Simulation summary

| crystal | space group | theory | incompressibility [GPa] |
|---|---|---|---|
| Ir3Zn4 | R-3m | DFT (PBEsol) | 184 |